Calculated properties

Within r2SCAN+rVV10, the reaction In-O + NH3 → In-NH2 + H-O of one molecule with one In-O bond in vitreous InGaZnO4 (one representative 2.14 Å bond, the attacked indium having 6 O neighbours and the leaving O having 1 Ga and 2 In neighbours at 120° and 131° from the bond, pre-reaction complex) (remark: a learned potential made the glass; other bonds change too) is found to have an In···O separation of the attacked centre and the leaving atom of 2.87 Å, an In–N_mol distance at the attacked In of 2.25 Å, a r(N_mol···H_transferred) of 1.01 Å and a distance of the transferred hydrogen atom from the leaving oxygen atom of 2.63 Å.